With HSE06 on r2SCAN geometries, we obtain for an O atom (bonded to 2 In and 2 Ga; 2.95 Å from the defect) at an O vacancy (charge +2; the missing O was bonded to 2 In, 1 Ga and 1 Zn; nearest metals Ga at 2.2 Å, Zn at 2.4 Å, In at 2.4 Å, In at 3.0 Å and Zn at 3.4 Å) in amorphous InGaZnO4 (remark: such values missed their lab check; a learned potential made the glass; the sign means little, as η is near 1) a nuclear quadrupole coupling constant C_Q of ¹⁷O of -3.91 MHz.